Relaxed structures from a DFT study of an As vacancy near the interface of HfO2 on Ga-terminated GaAs(001)

They can include metastable forms and reference structures, such as a clean host or a free molecule. Learned potentials proposed many of the starting structures, and made any amorphous part.

A periodic cell (As39Ga48H2Hf38O87, net moment 1 μB), relaxed in r2SCAN:
214
Lattice="11.3358 0 0 0 11.3358 0 0.2078 -0.655 27.7449" pbc="T T T"
Ga 8.307 0.361 0.235
Ga 5.522 8.315 0.235
Ga 3.362 10.858 0.189
Ga 5.911 2.676 0.428
Ga 11.06 3.053 0.368
Ga 2.518 5.544 0.45
Ga 0.396 8.159 0.572
Ga 8.681 5.58 0.764
As 7.196 9.773 1.536
As 4.339 1.278 1.648
As 9.939 1.374 1.747
As 4.214 6.879 1.743
As 1.669 9.824 1.751
As 1.347 4.064 1.887
As 7.154 4.145 1.93
As 10.124 7.031 2.007
Ga 2.912 2.655 3.148
Ga 0.123 11.243 3.081
Ga 5.798 11.17 3.065
Ga 5.696 5.593 3.219
Ga 2.911 8.339 3.233
Ga 8.59 8.518 3.169
Ga 8.583 2.714 3.284
Ga 0.103 5.541 3.389
As 1.492 1.279 4.585
As 7.152 1.251 4.597
As 4.301 4.12 4.588
As 7.163 7.03 4.571
As 4.363 9.8 4.563
As 10.042 9.876 4.583
As 9.974 4.122 4.712
As 1.542 6.969 4.717
Ga 2.924 -0.142 5.993
Ga 8.605 -0.097 6.035
Ga 5.744 2.708 5.988
Ga 8.539 5.589 6.035
Ga 0.077 8.417 6.03
Ga 5.762 8.415 6.019
Ga 0.079 2.675 6.053
Ga 2.951 5.535 6.08
As 4.349 1.284 7.401
As 1.504 4.102 7.428
As 7.146 4.131 7.444
As 9.977 7.003 7.423
As 7.177 9.82 7.438
As 9.999 1.287 7.501
As 4.37 6.986 7.469
As 1.494 9.819 7.46
Ga 2.923 2.676 8.805
Ga 11.37 5.507 8.777
Ga 0.067 -0.139 8.937
Ga 5.763 -0.099 8.859
Ga 8.562 2.712 8.901
Ga 5.798 5.586 8.891
Ga 2.939 8.423 8.869
Ga 8.566 8.404 8.861
As 4.365 4.069 10.237
As 1.436 6.935 10.182
As 1.554 1.31 10.26
As 7.143 1.289 10.341
As 9.97 4.178 10.265
As 7.19 7.022 10.331
As 4.367 9.841 10.305
As 9.937 9.771 10.333
Ga 3.152 5.774 11.392
Ga 0.259 2.897 11.609
Ga 2.968 -0.05 11.729
Ga 8.641 5.635 11.744
Ga 11.312 8.232 11.672
Ga 8.505 -0.167 11.819
Ga 5.72 2.699 11.781
Ga 5.822 8.497 11.759
As 10.154 1.385 12.889
As 1.502 9.671 12.852
As 7.168 4.213 13.115
As 4.367 7 13.063
As 4.191 1.485 13.272
As 10.177 6.737 13.285
As 7.108 9.78 13.404
Ga 11.187 10.885 14.062
Ga 8.608 2.622 14.232
Ga 2.745 8.247 14.379
Ga 5.57 5.439 14.505
Ga 0.804 5.241 14.58
Ga 5.931 0.37 14.708
Ga 8.862 8.346 14.715
Ga 2.896 3.241 14.803
O 7.545 1.284 14.886
O 9.859 9.899 14.928
O 1.703 6.854 15.055
O 4.236 4.433 15.356
H 3.329 9.197 15.457
O 0.598 -0.158 15.734
O 9.046 2.955 16.031
O 3.082 2.039 16.181
O 5.933 6.087 16.199
O 11.228 5.313 16.261
O 8.231 7.771 16.401
O 5.833 0.812 16.53
O 10.862 8.044 16.5
O 5.457 9.085 16.834
Hf 10.503 10.154 16.943
Hf 7.844 1.445 16.996
Hf 1.695 0.867 17.052
Hf 1.349 6.952 17.109
O 8.791 -0.209 17.166
O 0.756 2.703 17.186
O 3.426 7.233 17.195
O 3.384 -0.237 17.269
Hf 10.41 3.786 17.292
Hf 4.232 5.256 17.307
Hf 6.418 7.577 17.494
O 2.204 5.103 17.634
O 1.626 8.965 17.74
Hf 3.727 9.22 17.861
Hf 4.583 1.419 18.021
Hf 9.698 7.336 17.958
O 11.389 0.24 18.193
O 4.084 3.477 18.314
O 9.258 5.305 18.29
O 6.598 2.045 18.597
O 9.199 2.295 18.552
O 5.357 6.106 18.736
O 10.299 9.156 18.755
Hf 1.968 3.527 18.87
O 0.194 6.91 18.877
O 7.888 7.843 18.942
O 2.484 1.514 18.992
O 11.262 3.871 19.203
O 4.954 0.11 19.448
O 5.001 8.509 19.364
Hf 0.883 8.959 19.661
Hf 10.59 1.113 19.837
O 2.731 10.065 19.997
O 2.538 7.338 20.053
Hf 9.623 4.709 20.189
Hf 7.663 2.12 20.297
O 8.824 0.439 20.427
O 2.273 4.591 20.579
Hf 4.512 6.775 20.563
O 0.224 10.729 20.66
O 7.713 4.12 20.836
Hf 4.88 10.016 20.819
Hf 7.917 8.059 20.89
O 0.801 1.872 21.04
Hf 2.323 0.437 21.107
O 9.725 2.743 21.072
O 9.269 6.548 21.086
O 5.032 4.764 21.299
O 6.766 9.699 21.349
O 6.433 6.816 21.372
O 11.146 5.085 21.544
Hf 1.444 6.387 21.487
O 0.447 8.174 21.515
O 9.251 9.405 21.64
O 3.503 2.176 21.701
O 6.756 1.181 21.831
O 4.371 8.354 21.979
O 4.118 -0.098 22.205
Hf 3.397 4.063 22.224
Hf 8.083 -0.362 22.294
Hf 11.26 3.116 22.442
Hf 6.677 4.957 22.429
O 3.224 6.218 22.43
Hf 11.079 9.862 22.623
O 1.615 10.764 22.739
O 9.919 0.206 23.148
Hf 10.04 6.312 23.084
O 1.634 3.888 23.215
O 7.982 6.266 23.329
Hf 4.707 1.463 23.39
O 9.906 4.24 23.541
O 0.688 6.424 23.524
O 6.362 3.075 23.574
O 10.114 8.318 23.731
Hf 4.163 7.644 23.863
O 0.343 1.977 24.024
O 5.564 5.655 24.05
O 7.701 10.285 24.122
O 3.908 3.421 24.191
O 2.988 1.12 24.514
O 2.295 8.302 24.528
O 4.359 9.767 24.458
O 6.06 8.015 24.555
Hf 2.425 10.392 24.68
O 5.903 0.716 24.832
O 11.503 10.229 24.771
Hf 10.56 0.712 25.142
Hf 1.922 2.928 25.077
O 3.343 6.133 25.239
O 9.139 2.159 25.305
Hf 7.131 2.362 25.321
O 9.626 6.285 25.287
Hf 7.4 6.538 25.285
Hf 6.184 9.866 25.305
Hf 1.397 6.579 25.413
O 7.759 4.403 25.516
Hf 9.857 4.253 25.565
O 0.613 4.576 25.578
Hf 9.896 8.8 25.627
Hf 4.753 4.701 25.684
O 7.99 8.352 26.137
O 0.516 1.798 26.455
O 9.586 10.678 26.479
O 5.733 3.066 26.642
O 11.42 7.92 26.552
O 2.466 10.621 26.605
O 3.097 3.876 26.655
O 5.856 6.243 26.691
O 7.301 0.911 27.206
O 5.089 9.263 27.174
H 8.226 5.917 27.495
O 1.766 6.301 27.519
O 10.027 3.73 27.575

A periodic cell (As39Ga48H2Hf38O87, net moment 1 μB), relaxed in r2SCAN:
214
Lattice="11.3358 0 0 0 11.3358 0 0.2078 -0.655 27.7449" pbc="T T T"
Ga 8.305 0.351 0.232
Ga 5.506 8.313 0.249
Ga 3.365 10.854 0.212
Ga 5.921 2.671 0.445
Ga 11.068 3.036 0.375
Ga 2.513 5.527 0.473
Ga 0.399 8.151 0.586
Ga 8.688 5.568 0.775
As 7.193 9.764 1.536
As 4.352 1.268 1.66
As 9.945 1.355 1.744
As 4.213 6.865 1.754
As 1.676 9.812 1.762
As 1.348 4.04 1.905
As 7.162 4.137 1.942
As 10.124 7.025 2.012
Ga 0.129 11.233 3.099
Ga 5.803 11.158 3.084
Ga 2.925 2.632 3.172
Ga 5.7 5.58 3.237
Ga 8.585 8.506 3.183
Ga 8.598 2.703 3.295
Ga 2.913 8.323 3.253
Ga 0.102 5.534 3.4
As 7.164 1.241 4.603
As 1.51 1.251 4.607
As 4.309 4.104 4.603
As 7.168 7.013 4.587
As 4.369 9.781 4.576
As 10.048 9.86 4.59
As 9.982 4.114 4.724
As 1.542 6.954 4.731
Ga 8.616 -0.108 6.042
Ga 5.761 2.695 6.008
Ga 5.755 8.389 6.039
Ga 2.926 11.145 6.037
Ga 0.122 2.691 6.055
Ga 2.949 5.511 6.102
Ga 8.543 5.573 6.066
Ga 0.08 8.406 6.054
As 4.356 1.266 7.402
As 7.189 9.793 7.432
As 10.038 1.295 7.465
As 1.519 4.096 7.476
As 7.137 4.134 7.476
As 4.356 6.964 7.486
As 9.994 6.985 7.451
As 1.511 9.748 7.519
Ga 5.761 -0.137 8.84
Ga 2.999 2.689 8.844
Ga 0.095 -0.118 8.908
Ga 8.616 2.72 8.865
Ga 0.085 5.553 8.85
Ga 5.737 5.563 8.94
Ga 8.574 8.388 8.872
Ga 2.893 8.27 8.985
As 7.213 1.262 10.24
As 1.58 1.309 10.251
As 4.317 4.124 10.319
As 10.015 4.165 10.279
As 7.17 7.017 10.338
As 4.35 9.794 10.275
As 9.962 9.805 10.288
As 1.526 6.727 10.419
Ga 5.82 2.707 11.6
Ga 0.372 2.947 11.637
Ga 11.4 8.303 11.56
Ga 2.973 -0.094 11.694
Ga 8.574 5.547 11.703
Ga 8.526 -0.131 11.778
Ga 5.712 8.422 11.77
Ga 2.755 5.043 12.088
As 10.183 1.427 12.847
As 1.513 9.679 12.907
As 4.274 6.915 13.03
As 4.361 1.453 13.073
As 7.166 4.169 13.118
As 9.821 7.156 13.11
As 6.929 9.924 13.307
Ga 11.141 10.911 14.027
Ga 8.659 2.631 14.236
Ga 3.096 3.302 14.153
Ga 2.826 8.256 14.426
Ga 5.566 5.477 14.459
Ga 5.949 0.517 14.665
Ga 8.497 8.659 14.656
O 7.623 1.28 14.927
O 9.752 10.008 14.934
Ga 11.161 6.819 15.005
O 1.669 6.955 15.197
O 2.26 2.151 15.274
O 4.224 4.374 15.257
H 3.366 9.265 15.495
O 0.543 -0.187 15.714
O 9.068 3.024 16.048
O 6.006 6.009 16.189
O 8.256 7.83 16.348
O 10.994 8.16 16.391
O 5.773 1.09 16.467
O 10.914 5.657 16.472
Hf 1.651 1.069 16.766
O 5.595 9.13 16.757
Hf 10.408 10.278 16.922
O 3.39 0.012 16.991
Hf 7.813 1.557 17.024
O 3.641 7.235 17.141
O 8.696 -0.11 17.229
Hf 4.263 5.184 17.209
O 0.763 2.86 17.275
Hf 1.618 7.021 17.288
Hf 10.372 3.887 17.351
Hf 6.38 7.53 17.498
O 2.261 5.144 17.739
Hf 9.771 7.292 17.828
O 1.858 9.01 17.81
Hf 3.915 9.483 17.75
O 11.356 0.387 18.082
Hf 4.61 1.355 18.095
O 4.028 3.364 18.114
O 9.192 5.346 18.384
O 9.157 2.419 18.569
O 10.342 9.176 18.634
O 6.553 1.93 18.736
O 5.373 5.945 18.712
O 2.54 1.503 18.948
Hf 1.955 3.507 18.93
O 0.243 7.023 18.88
O 7.942 7.773 18.863
O 4.934 -0.362 19.05
O 11.248 3.965 19.247
O 5.032 8.39 19.276
Hf 0.91 9.014 19.637
Hf 10.612 1.158 19.796
O 2.563 7.285 20.012
O 2.724 10.088 20.089
Hf 9.605 4.735 20.245
O 8.858 0.461 20.418
Hf 7.697 2.13 20.368
Hf 4.53 6.69 20.478
O 2.295 4.595 20.614
O 0.218 10.788 20.622
Hf 7.921 8.051 20.806
Hf 4.824 9.889 20.798
O 7.718 4.121 20.893
O 0.834 1.952 20.962
Hf 2.303 0.46 21.137
O 9.743 2.746 21.095
O 9.271 6.568 21.14
O 6.76 9.693 21.248
O 5.036 4.739 21.303
O 6.455 6.793 21.325
Hf 1.453 6.409 21.483
O 0.518 8.234 21.499
O 11.156 5.114 21.574
O 9.263 9.39 21.583
O 3.5 2.202 21.71
O 6.762 1.162 21.844
O 4.386 8.292 21.939
O 4.194 -0.056 22.068
Hf 8.074 -0.406 22.258
Hf 3.41 4.084 22.282
Hf 11.277 3.135 22.448
O 3.209 6.215 22.447
Hf 6.672 4.972 22.455
Hf 11.074 9.865 22.611
O 1.619 10.773 22.738
Hf 10.034 6.316 23.117
O 9.886 0.169 23.16
O 1.64 3.891 23.249
Hf 4.733 1.456 23.378
O 7.966 6.265 23.366
O 0.683 6.458 23.534
O 6.355 3.057 23.576
O 9.917 4.234 23.55
O 10.104 8.337 23.718
Hf 4.146 7.616 23.861
O 0.352 1.945 23.993
O 5.525 5.633 24.048
O 7.627 10.232 24.053
O 3.913 3.391 24.22
O 4.352 9.782 24.378
O 2.999 1.094 24.477
O 6.016 7.984 24.6
O 2.311 8.295 24.555
Hf 2.411 10.382 24.698
O 5.902 0.712 24.841
O 11.514 10.225 24.764
Hf 10.555 0.706 25.137
Hf 1.924 2.902 25.089
O 3.336 6.12 25.247
O 9.143 2.156 25.3
Hf 7.131 2.356 25.336
O 9.64 6.285 25.296
Hf 7.397 6.535 25.319
Hf 6.143 9.863 25.286
Hf 1.39 6.559 25.43
O 7.759 4.394 25.515
Hf 9.854 4.245 25.581
O 0.61 4.559 25.581
Hf 9.907 8.789 25.627
Hf 4.745 4.69 25.712
O 8.003 8.345 26.125
O 0.516 1.788 26.443
O 9.571 10.671 26.452
O 11.432 7.921 26.558
O 2.495 10.639 26.609
O 5.734 3.061 26.654
O 3.087 3.862 26.663
O 5.853 6.223 26.707
O 7.313 0.92 27.202
O 5.071 9.251 27.158
H 8.245 5.892 27.478
O 1.754 6.278 27.529
O 10.033 3.714 27.578

A periodic cell (As39Ga48H2Hf38O87, charge +1), relaxed in r2SCAN:
214
Lattice="11.3358 0 0 0 11.3358 0 0.2078 -0.655 27.7449" pbc="T T T"
Ga 8.299 0.366 0.232
Ga 5.503 8.317 0.241
Ga 3.362 10.864 0.206
Ga 5.91 2.688 0.438
Ga 11.06 3.055 0.377
Ga 2.505 5.543 0.458
Ga 0.395 8.169 0.57
Ga 8.675 5.592 0.76
As 7.18 9.786 1.529
As 4.336 1.292 1.648
As 9.931 1.381 1.742
As 4.194 6.884 1.744
As 1.661 9.835 1.751
As 1.336 4.074 1.902
As 7.146 4.165 1.93
As 10.111 7.054 1.996
Ga 0.116 -0.074 3.078
Ga 5.789 11.186 3.063
Ga 2.915 2.667 3.154
Ga 5.683 5.608 3.218
Ga 2.896 8.347 3.234
Ga 8.577 8.537 3.162
Ga 8.582 2.733 3.277
Ga 0.086 5.572 3.386
As 1.487 1.296 4.582
As 7.148 1.272 4.585
As 4.3 4.134 4.595
As 7.144 7.053 4.56
As 4.349 9.812 4.55
As 10.028 9.901 4.572
As 9.96 4.154 4.704
As 1.521 6.994 4.724
Ga 2.91 -0.141 5.983
Ga 8.594 -0.071 6.023
Ga 0.096 2.731 6.029
Ga 5.759 2.727 5.989
Ga 8.51 5.614 6.024
Ga 5.74 8.433 6.009
Ga 0.057 8.459 6.027
Ga 2.93 5.545 6.075
As 4.354 1.281 7.368
As 10.002 1.345 7.45
As 9.938 7.046 7.399
As 7.159 9.841 7.423
As 1.498 4.131 7.45
As 7.136 4.168 7.463
As 4.342 7.007 7.45
As 1.48 9.842 7.473
Ga 5.751 -0.088 8.844
Ga 2.983 2.688 8.777
Ga 11.354 5.607 8.753
Ga 11.399 -0.046 8.89
Ga 8.612 2.77 8.875
Ga 5.728 5.604 8.891
Ga 2.89 8.387 8.876
Ga 8.535 8.434 8.854
As 1.551 1.386 10.243
As 4.288 4.143 10.24
As 1.436 6.915 10.223
As 7.163 1.346 10.271
As 10.042 4.217 10.269
As 7.149 7.029 10.318
As 4.33 9.829 10.271
As 9.927 9.868 10.26
Ga 11.343 8.374 11.544
Ga 2.848 -0.124 11.642
Ga 5.777 2.822 11.637
Ga 0.566 3.208 11.608
Ga 2.513 5.169 11.645
Ga 8.572 5.57 11.676
Ga 5.623 8.351 11.742
Ga 8.554 -0.041 11.75
As 10.278 1.562 12.828
As 1.461 9.688 12.93
As 4.128 6.786 12.956
As 4.397 1.344 13.054
As 7.174 4.217 13.138
As 9.836 7.144 13.091
As 6.96 9.847 13.252
Ga 11.115 10.984 14.034
Ga 8.659 2.628 14.228
Ga 2.803 8.215 14.388
Ga 5.573 5.542 14.455
Ga 6.049 0.345 14.644
Ga 8.531 8.633 14.644
Ga 3.753 2.749 14.806
O 7.666 1.224 14.877
O 9.762 10.008 14.905
Ga 11.157 6.772 14.996
O 1.662 6.928 15.19
O 4.388 4.345 15.341
H 3.475 9.177 15.395
O 0.523 -0.108 15.722
O 9.004 3.018 16.045
O 5.973 6.104 16.178
O 3.109 2.099 16.304
O 8.261 7.849 16.346
O 5.776 1.002 16.398
O 10.904 5.607 16.447
O 10.971 8.119 16.37
O 5.553 9.156 16.839
Hf 10.399 10.221 16.909
Hf 1.617 0.909 17.034
Hf 7.811 1.505 17.003
O 3.315 -0.205 17.115
O 0.731 2.767 17.128
O 8.698 -0.168 17.204
O 3.619 7.223 17.227
Hf 10.367 3.821 17.322
Hf 4.323 5.203 17.318
Hf 1.597 6.981 17.283
Hf 6.409 7.58 17.517
O 2.276 5.089 17.656
Hf 9.768 7.243 17.831
O 1.79 8.966 17.799
Hf 3.866 9.389 17.903
Hf 4.542 1.373 17.982
O 11.336 0.272 18.169
O 4.119 3.438 18.35
O 9.204 5.294 18.375
O 9.162 2.348 18.548
O 10.332 9.121 18.623
O 6.541 1.919 18.651
O 5.439 6.007 18.746
Hf 1.986 3.517 18.889
O 0.234 6.957 18.871
O 7.973 7.758 18.877
O 2.473 1.487 18.965
O 4.906 -0.266 19.112
O 11.264 3.858 19.204
O 5.092 8.412 19.358
Hf 0.886 8.983 19.646
Hf 10.588 1.131 19.857
O 2.568 7.269 20.002
O 2.725 10.053 20.055
Hf 9.61 4.69 20.236
Hf 7.65 2.103 20.319
O 8.826 0.438 20.416
Hf 4.548 6.719 20.545
O 2.282 4.564 20.585
O 0.208 10.739 20.643
Hf 7.937 8.031 20.826
Hf 4.883 9.946 20.819
O 7.708 4.091 20.864
O 0.809 1.878 21.037
O 9.731 2.722 21.091
O 9.269 6.527 21.131
Hf 2.305 0.421 21.152
O 5.042 4.74 21.314
O 6.783 9.673 21.297
O 6.467 6.79 21.364
O 11.164 5.077 21.547
Hf 1.454 6.383 21.475
O 0.497 8.192 21.495
O 9.265 9.379 21.602
O 3.493 2.171 21.703
O 6.734 1.135 21.811
O 4.382 8.322 21.951
O 4.164 -0.081 22.122
Hf 8.085 -0.402 22.278
Hf 3.407 4.053 22.251
O 3.226 6.207 22.422
Hf 11.275 3.113 22.459
Hf 6.685 4.941 22.461
Hf 11.074 9.843 22.626
O 1.62 10.74 22.745
O 9.907 0.172 23.148
Hf 10.038 6.298 23.109
O 1.642 3.881 23.233
Hf 4.726 1.452 23.394
O 7.977 6.242 23.365
O 9.91 4.224 23.542
O 0.692 6.431 23.516
O 6.369 3.037 23.569
O 10.11 8.313 23.725
Hf 4.148 7.622 23.862
O 0.356 1.946 24.016
O 5.55 5.624 24.056
O 7.664 10.242 24.084
O 3.917 3.392 24.203
O 4.353 9.766 24.41
O 2.996 1.093 24.492
O 2.299 8.291 24.542
O 6.028 7.982 24.581
Hf 2.416 10.375 24.703
O 5.905 0.698 24.84
O 11.504 10.218 24.77
Hf 10.563 0.702 25.15
Hf 1.928 2.906 25.089
O 3.332 6.118 25.231
O 9.145 2.147 25.3
Hf 7.134 2.347 25.34
O 9.641 6.271 25.295
Hf 7.397 6.521 25.313
Hf 6.16 9.847 25.294
Hf 1.385 6.561 25.418
O 7.762 4.383 25.522
Hf 9.859 4.235 25.575
O 0.613 4.558 25.574
Hf 9.893 8.792 25.627
Hf 4.744 4.693 25.705
O 7.99 8.341 26.129
O 0.512 1.794 26.457
O 11.422 7.923 26.546
O 9.57 10.672 26.465
O 5.724 3.061 26.642
O 2.474 10.631 26.614
O 3.085 3.866 26.661
O 5.844 6.227 26.704
O 7.311 0.939 27.207
O 5.073 9.26 27.162
H 8.227 5.92 27.473
O 1.752 6.295 27.517
O 10.026 3.733 27.58

A periodic cell (As39Ga48H2Hf38O87, charge +1), relaxed in r2SCAN:
214
Lattice="11.3358 0 0 0 11.3358 0 0.2078 -0.655 27.7449" pbc="T T T"
Ga 8.305 0.373 0.241
Ga 5.523 8.321 0.234
Ga 3.366 10.865 0.19
Ga 5.911 2.689 0.433
Ga 11.048 3.066 0.372
Ga 2.505 5.559 0.458
Ga 0.385 8.173 0.565
Ga 8.671 5.592 0.752
As 7.182 9.789 1.545
As 4.329 1.294 1.647
As 4.201 6.9 1.748
As 1.655 9.841 1.748
As 9.927 1.393 1.758
As 1.325 4.084 1.9
As 7.143 4.168 1.932
As 10.104 7.05 1.999
Ga 2.899 2.671 3.148
Ga 5.776 11.185 3.071
Ga 0.111 11.26 3.081
Ga 5.681 5.611 3.221
Ga 2.89 8.362 3.236
Ga 8.571 8.528 3.173
Ga 8.566 2.736 3.29
Ga 0.07 5.565 3.394
As 1.478 1.298 4.591
As 7.127 1.275 4.599
As 4.286 4.139 4.592
As 7.139 7.047 4.586
As 4.335 9.822 4.581
As 10.024 9.892 4.582
As 9.937 4.153 4.731
As 1.517 6.992 4.717
Ga 2.897 -0.118 6.018
Ga 8.577 -0.083 6.018
Ga 0.075 2.717 6.037
Ga 5.723 2.728 5.997
Ga 0.05 8.435 6.03
Ga 5.725 8.423 6.03
Ga 2.931 5.56 6.075
Ga 8.489 5.606 6.071
As 4.32 1.327 7.428
As 1.492 4.135 7.438
As 9.954 7.023 7.436
As 7.147 9.84 7.429
As 9.98 1.325 7.462
As 7.057 4.173 7.502
As 4.33 6.996 7.492
As 1.483 9.807 7.48
Ga 5.74 -0.077 8.845
Ga 8.523 2.731 8.845
Ga 2.975 2.802 8.841
Ga 0.084 5.598 8.786
Ga 8.524 8.418 8.848
Ga 11.359 -0.133 8.867
Ga 2.891 8.376 8.927
Ga 5.641 5.579 9.006
As 1.585 1.312 10.182
As 9.935 4.251 10.213
As 7.137 1.322 10.312
As 1.46 6.9 10.297
As 7.141 7.036 10.322
As 4.357 9.845 10.29
As 9.885 9.837 10.291
As 4.15 4.205 10.472
Ga 11.221 2.547 11.267
Ga 11.287 8.312 11.559
Ga 2.899 -0.109 11.682
Ga 5.734 2.789 11.678
Ga 8.569 5.651 11.735
Ga 8.452 -0.162 11.802
Ga 5.745 8.455 11.772
Ga 2.522 5.479 12.102
As 1.491 9.667 12.843
As 10.094 1.357 12.96
As 4.454 1.268 13.131
As 7.139 4.244 13.128
As 4.287 6.998 13.051
As 10.035 6.932 13.185
As 7.119 9.731 13.388
Ga 11.22 10.866 14.08
Ga 0.624 5.744 14.243
Ga 8.582 2.691 14.255
Ga 2.854 8.368 14.418
Ga 5.568 5.564 14.492
Ga 6.099 0.218 14.772
Ga 3.717 2.773 14.786
Ga 8.82 8.405 14.774
O 7.614 1.288 14.913
O 1.665 7.076 15.038
O 9.88 9.918 14.951
O 4.278 4.407 15.297
H 3.357 9.387 15.462
O 0.648 -0.159 15.735
O 9.104 2.984 16.025
O 11.357 5.236 15.988
O 5.923 6.087 16.221
O 3.244 1.954 16.266
O 8.201 7.802 16.437
O 5.9 0.773 16.545
O 10.817 8.005 16.506
O 5.451 9.082 16.846
Hf 7.926 1.458 17.027
Hf 10.559 10.136 16.958
Hf 1.734 0.845 17.085
O 0.852 2.684 17.146
Hf 1.349 6.938 17.088
O 3.418 7.23 17.138
O 8.859 -0.205 17.181
Hf 10.535 3.83 17.192
O 3.417 -0.27 17.321
Hf 4.229 5.247 17.3
Hf 6.399 7.584 17.537
O 2.207 5.109 17.654
O 1.612 8.956 17.722
Hf 3.717 9.192 17.885
Hf 9.68 7.363 18.008
Hf 4.641 1.386 18.051
O 11.452 0.22 18.203
O 9.339 5.305 18.206
O 4.118 3.47 18.294
O 9.269 2.296 18.528
O 6.648 2.043 18.597
O 5.32 6.087 18.737
O 10.324 9.168 18.774
Hf 2.014 3.516 18.891
O 0.197 6.898 18.853
O 2.533 1.506 19.006
O 7.87 7.848 18.983
O 11.314 3.884 19.137
O 5.015 8.485 19.366
O 5.011 0.099 19.481
Hf 0.907 8.948 19.672
Hf 10.609 1.102 19.832
O 2.536 7.338 20.041
O 2.754 10.053 19.988
Hf 9.663 4.689 20.13
Hf 7.695 2.115 20.313
O 8.847 0.428 20.421
O 2.313 4.59 20.581
Hf 4.506 6.747 20.577
O 0.253 10.721 20.665
O 7.748 4.123 20.823
Hf 4.896 9.993 20.836
Hf 7.919 8.028 20.94
O 0.821 1.875 21.022
O 9.754 2.738 21.04
O 9.298 6.529 21.03
Hf 2.336 0.426 21.115
O 5.047 4.734 21.303
O 6.418 6.79 21.368
O 6.772 9.677 21.388
O 11.163 5.06 21.512
Hf 1.452 6.37 21.485
O 0.45 8.156 21.51
O 9.263 9.393 21.644
O 3.503 2.167 21.72
O 6.797 1.18 21.834
O 4.362 8.339 21.979
O 4.133 -0.108 22.208
Hf 8.102 -0.371 22.302
Hf 3.415 4.053 22.251
Hf 11.269 3.103 22.441
Hf 6.691 4.933 22.428
O 3.235 6.207 22.426
Hf 11.091 9.854 22.627
O 1.63 10.754 22.744
O 9.938 0.207 23.137
Hf 10.049 6.301 23.06
O 1.637 3.881 23.211
O 7.989 6.292 23.287
Hf 4.697 1.448 23.413
O 9.91 4.236 23.521
O 0.694 6.404 23.509
O 6.348 3.056 23.569
O 10.133 8.305 23.728
Hf 4.161 7.641 23.867
O 0.351 1.971 24.027
O 5.577 5.642 24.05
O 7.733 10.284 24.138
O 3.904 3.415 24.212
O 2.988 1.111 24.528
O 6.068 8.013 24.526
O 2.285 8.297 24.522
O 4.358 9.756 24.465
Hf 2.424 10.383 24.691
O 5.911 0.698 24.836
O 11.5 10.229 24.772
Hf 10.562 0.712 25.147
Hf 1.918 2.931 25.089
O 3.339 6.132 25.232
O 9.137 2.158 25.29
Hf 7.129 2.355 25.321
O 9.62 6.276 25.261
Hf 7.4 6.534 25.264
Hf 6.196 9.853 25.302
Hf 1.389 6.581 25.408
O 7.755 4.402 25.485
Hf 9.853 4.25 25.553
O 0.61 4.574 25.572
Hf 9.885 8.808 25.618
Hf 4.753 4.707 25.696
O 7.98 8.348 26.128
O 0.508 1.804 26.462
O 11.403 7.918 26.543
O 9.587 10.682 26.487
O 5.735 3.071 26.64
O 2.457 10.613 26.614
O 3.094 3.885 26.668
O 5.858 6.253 26.683
O 7.308 0.933 27.212
O 5.095 9.27 27.169
H 8.223 5.915 27.468
O 1.755 6.312 27.513
O 10.016 3.738 27.565
